r2SCAN+rVV10 run on borophosphosilicate glass with a 3:2:14 molar ratio of boron to phosphorus to silicon (model composition Si28B6P4O75), reaction P-O + H2O → P-OH + H-O of one molecule with one P-O bond, transition-state structure at a typical bond of length 1.57 Å, where the P under attack has 4 O neighbors and the departing O has 1 P and 1 Si, at 127° to the bond (remark: the glass is a bond-switching model; other bonds change too; the highest of 3 saddles; the H passes by way of another atom; a higher saddle may lie on the way) finished: atoms-in-molecules (AIM) charge on the P undergoing attack = 3.76 e, leaving O Bader charge = -1.52 e, net Bader charge on the reacting molecule's O = -1.40 e, q_Bader(transferred H) = 0.68 e
r2SCAN+rVV10 run on Si32P4O74 supercell representing PSG with Si/P = 8, reaction P-O + HF → P-F + H-O of one molecule with one P-O bond, unreacted molecule beside a typical bond of length 1.55 Å, where the P under attack has 4 O neighbors and the departing O has 1 P and 1 Si, at 147° to the bond (remark: the glass is a bond-switching model) finished: atoms-in-molecules (AIM) charge on the P undergoing attack = 3.80 e, leaving O Bader charge = -1.59 e, net Bader charge on the reacting molecule's F = -0.82 e, q_Bader(transferred H) = 0.74 e